{"formula": "tetragonal GaAlNP", "sg": "#115", "case": "C substituting for N (C(N)), 1 out of 8", "xc": "r2SCAN meta-GGA", "DOS within ~0.4 eV of E_F [states/eV per atom]": 0.179}
{"formula": "monoclinic ZrTi3V2C6", "sg": "#12", "xc": "TM", "DOS within ~0.4 eV of E_F [states/eV per atom]": 0.352}
{"formula": "cubic CrIr3", "sg": "#221", "xc": "WC", "DOS within ~0.4 eV of E_F [states/eV per atom]": 0.777, "spin polarization near the Fermi level [%]": 36.96, "largest atomic spin magnetic moment [Bohr magnetons]": 1.641}
{"formula": "trigonal TaWSSe3", "sg": "#156", "xc": "optB88-vdW", "DOS within ~0.4 eV of E_F [states/eV per atom]": 0.364}
{"formula": "tetragonal TiAgZnIn", "sg": "#99", "xc": "DFT (PBEsol)", "DOS within ~0.4 eV of E_F [states/eV per atom]": 0.586}
{"formula": "monoclinic Sr4Au5Ge3", "sg": "#8", "xc": "BEEF-vdW", "DOS within ~0.4 eV of E_F [states/eV per atom]": 0.331}
{"formula": "tetragonal InGa2Te4", "sg": "#82", "case": "neutral missing Ga atom (v(Ga)), periodic cell with 35 atoms", "xc": "AM05", "DOS within ~0.4 eV of E_F [states/eV per atom]": 0.285}
{"formula": "tetragonal Mg4In2N", "sg": "#141", "case": "neutral missing N atom (v(N)), periodic cell with 28 atoms", "xc": "optB88-vdW", "DOS within ~0.4 eV of E_F [states/eV per atom]": 0.262}
{"formula": "monoclinic Ba3Pt7Sn2", "sg": "#12", "case": "neutral missing Ba atom (v(Ba)) (20-fold site), periodic cell with 36 atoms", "xc": "DFT (PBEsol)", "DOS within ~0.4 eV of E_F [states/eV per atom]": 0.423}
{"formula": "tetragonal TaMo7", "sg": "#123", "case": "neutral missing Mo atom (v(Mo)) (site 1 of 4), periodic cell with 32 atoms", "xc": "BEEF-vdW", "DOS within ~0.4 eV of E_F [states/eV per atom]": 0.663}
{"formula": "Sn3Ge7Si2", "sg": "P3m1", "xc": "r2SCAN meta-GGA", "remark": "doubtful", "DOS within ~0.4 eV of E_F [states/eV per atom]": 0.155}
{"formula": "rhombohedral La8As3P3N", "sg": "#166", "case": "neutral antisite As on the P sublattice (As(P)), periodic cell with 30 atoms", "xc": "r2SCAN meta-GGA", "DOS within ~0.4 eV of E_F [states/eV per atom]": 0.547}
{"formula": "rhombohedral Al8C3N4", "sg": "#166", "case": "Si substituting for Al (Si(Al)) (next to 3 C), 3.12% Si substitution", "xc": "r2SCAN meta-GGA", "DOS within ~0.4 eV of E_F [states/eV per atom]": 0.040}
{"formula": "monoclinic Nb9SeS8", "sg": "#9", "case": "intermediate pair configuration", "xc": "HSE06 hybrid DFT", "DOS within ~0.4 eV of E_F [states/eV per atom]": 0.518}
{"formula": "Y3MoC3", "sg": "Cmcm", "xc": "r²SCAN+SOC", "DOS within ~0.4 eV of E_F [states/eV per atom]": 0.410}
{"formula": "TaSi4C5", "sg": "P3m1", "xc": "HSE03", "DOS within ~0.4 eV of E_F [states/eV per atom]": 0.164}